Computed values

- Pd5 Pt1 (No. 189): EAM (force field) (remark: without LO-TO splitting) maximum zone-center phonon frequency (no LO-TO splitting) 204 1/cm
- Bi2 C1 N2 O2 (No. 164): WC (remark: without LO-TO splitting) maximum zone-center phonon frequency (no LO-TO splitting) 2035 1/cm
- Hf1 Si4 Ta5 (No. 83): PET-OMat-S (machine-learned potential) (remark: without LO-TO splitting) maximum zone-center phonon frequency (no LO-TO splitting) 449 1/cm
- Ni1 Rh1 Sc1 Sn1 (No. 216): BEEF-vdW (remark: without LO-TO splitting) maximum zone-center phonon frequency (no LO-TO splitting) 227 1/cm
- C6H7NO3 (No. 11), at a pressure of 6 GPa: PET-OMAD-S+D3(BJ) (machine-learned potential) (remark: without LO-TO splitting) maximum zone-center phonon frequency (no LO-TO splitting) 3201 1/cm
- W3ZrS7Te (P3m1): GFN1-xTB (tight binding) (remark: doubtful: it relaxed to a cell whose proportions differ from the given one's by over 8%; without LO-TO splitting) maximum zone-center phonon frequency (no LO-TO splitting) 425 1/cm
- Cd1 Hg1 Te4 Zn2 (No. 8): Stillinger-Weber (force field) (remark: without LO-TO splitting) maximum zone-center phonon frequency (no LO-TO splitting) 266 1/cm
- As1 O6 Pb1 Sb1 (No. 149): PBEsol (remark: without LO-TO splitting) maximum zone-center phonon frequency (no LO-TO splitting) 671 1/cm
- Mo3 Ru4 Ti1 (No. 139): HSE06 (remark: without LO-TO splitting) maximum zone-center phonon frequency (no LO-TO splitting) 336 1/cm
- V4AuAlC2 (P-6m2): PBEsol (remark: without LO-TO splitting) maximum zone-center phonon frequency (no LO-TO splitting) 728 1/cm
- BaLa2PbO6 (R-3): MACE-MPA-0 (machine-learned potential) (remark: without LO-TO splitting) maximum zone-center phonon frequency (no LO-TO splitting) 548 1/cm
- Ba2IrZnO6 (Fm-3m): MACE-MPA-0 (machine-learned potential) (remark: without LO-TO splitting) maximum zone-center phonon frequency (no LO-TO splitting) 657 1/cm
- Ga1 H1 Si1 Sr1 (No. 156): PBE0 (remark: without LO-TO splitting) maximum zone-center phonon frequency (no LO-TO splitting) 1157 1/cm
- Mo1 Se8 V2 (No. 35): PET-OMAD-S (machine-learned potential) (remark: without LO-TO splitting) maximum zone-center phonon frequency (no LO-TO splitting) 455 1/cm
- C6H8Cl2N2Ni (P2/c): rVV10 (remark: without LO-TO splitting) maximum zone-center phonon frequency (no LO-TO splitting) 3233 1/cm
- Al4 Cu1 Ru2 (No. 139): PBEsol (remark: without LO-TO splitting) maximum zone-center phonon frequency (no LO-TO splitting) 377 1/cm
- Hf2 Si4 Ta1 Zr1 (No. 47): PET-OMAD-S (machine-learned potential) (remark: without LO-TO splitting) maximum zone-center phonon frequency (no LO-TO splitting) 367 1/cm
- Fe2 Mn5 Ni7 (No. 123): SevenNet-l3i5 (machine-learned potential) (remark: without LO-TO splitting) maximum zone-center phonon frequency (no LO-TO splitting) 248 1/cm
- Hf2ZrCrN4 (Pmmm): HSE12s (remark: without LO-TO splitting) maximum zone-center phonon frequency (no LO-TO splitting) 599 1/cm
- Cu3 Ni3 Sn2 (No. 47): PET-OMat-S (machine-learned potential) (remark: without LO-TO splitting) maximum zone-center phonon frequency (no LO-TO splitting) 221 1/cm
- C3 Nb4 V1 (No. 194): MACE-MPA-0 (machine-learned potential) (remark: without LO-TO splitting) maximum zone-center phonon frequency (no LO-TO splitting) 629 1/cm
- Co2 Ni4 Pd3 (No. 12): EAM (force field) (remark: without LO-TO splitting) maximum zone-center phonon frequency (no LO-TO splitting) 255 1/cm
- TaRuCo2 (P4/mmm), +1.2% uniaxial strain along [100]: PET-OMAD-S (machine-learned potential) (remark: without LO-TO splitting) maximum zone-center phonon frequency (no LO-TO splitting) 247 1/cm
- Ba3 Cu2 O5 (No. 71): CHGNet 0.3.0 (machine-learned potential) (remark: without LO-TO splitting) maximum zone-center phonon frequency (no LO-TO splitting) 432 1/cm
- Pt1 W8 (No. 139): PBEsol (remark: without LO-TO splitting) maximum zone-center phonon frequency (no LO-TO splitting) 204 1/cm
- C5 Hf1 Nb2 Si2 (No. 156): PET-OMat-S (machine-learned potential) (remark: without LO-TO splitting) maximum zone-center phonon frequency (no LO-TO splitting) 792 1/cm
- Pd1 Sc2 Zn1 (No. 225): LDA (remark: doubtful: differences from other cells or methods may come from unequal k-meshes, smearings or other settings; without LO-TO splitting) maximum zone-center phonon frequency (no LO-TO splitting) 242 1/cm
- Ba4 Bi2 N2 Pb1 Sr1 (No. 65): PBEsol (remark: without LO-TO splitting) maximum zone-center phonon frequency (no LO-TO splitting) 309 1/cm
- Ti1 Zr8 (No. 191): MACE-MPA-0 (machine-learned potential) (remark: without LO-TO splitting) maximum zone-center phonon frequency (no LO-TO splitting) 130 1/cm
- Ag2 Ni7 Ru3 (No. 156): SevenNet-0 (machine-learned potential) (remark: without LO-TO splitting) maximum zone-center phonon frequency (no LO-TO splitting) 307 1/cm
- TaO2 (I41/a), +3% shear strain between [110] and [001]: MACE-MPA-0 (machine-learned potential) (remark: without LO-TO splitting) maximum zone-center phonon frequency (no LO-TO splitting) 669 1/cm
- Bi2 Fe1 Na1 O6 (No. 146): PET-OMat-S (machine-learned potential) (remark: without LO-TO splitting) maximum zone-center phonon frequency (no LO-TO splitting) 550 1/cm